Calculated properties

TiTaO4 in Pc, no. 7 was studied in r2SCAN+U, where its net spin moment equals 0.0 μB/atom.

Within r2SCAN, TaW3 in Imma, no. 74 is found to have a net spin moment of 0.0 μB/atom.

Cs2SnCl4 in I4/mmm, no. 139 was studied in r2SCAN+rVV10, where its net spin moment equals 0.0 μB/atom.

CsYTe2 in R-3m, no. 166 was studied in HSE06, where its net spin moment equals 0.0 μB/atom.

Within r2SCAN, indium suboxide in Pa-3, no. 205 is found to have a net spin moment of 0.0 μB/atom.

Within HSE06, AlGeO3 in P-3, no. 147 is found to have a net spin moment of 0.0 μB/atom.

Bi2O3 in Cmce was studied in HSE06, where its net spin moment equals 0.0 μB/atom.

Within r2SCAN, Sr3Pt3P8 in I-43m is found to have a net spin moment of 0.0 μB/atom.

Ti12Ir3Si in Fm-3, no. 202 was studied in PBEsol, where its net spin moment equals 0.0 μB/atom.

HfSnO3 in R-3, no. 148 was studied in r2SCAN+rVV10, where its net spin moment equals 0.0 μB/atom.

CdZnCl4 in P-42m was studied in HSE06+D3, where its net spin moment equals 0.0 μB/atom.

Within r2SCAN+rVV10, cubic antiperovskite Sr3SiO in Pm-3m, no. 221 is found to have a net spin moment of 0.0 μB/atom.